DFT results

transition-state theory on ωB97M-V//r2SCAN+rVV10 predicts that the reaction C2H3O2* + NH3 → AcOH + NH2* at a full inhibitor layer of acetic acid (bound by AcOH + OH* → C2H3O2* + H2O; 3.4 per nm²) on amorphous SiO₂ film surface with an areal OH density of 4.1/nm² (1.45 nm² supercell, gas pressure 10 Pa) (remark: r2SCAN+rVV10 missed its lab check on layers' densities and losses; a higher saddle may lie on the way; one patch of a glass that a learned potential made; the loss may only thin the layer; the slab has a lower form) has a log10(net TOF / s⁻¹) at 150 °C, without competing reactions of -4.7, a log10(net TOF / s⁻¹) at 250 °C, without competing reactions of -3.8, a log10(net TOF / s⁻¹) at 350 °C, without competing reactions of -3.2 and a log10(net TOF / s⁻¹) at 450 °C, without competing reactions of -2.7.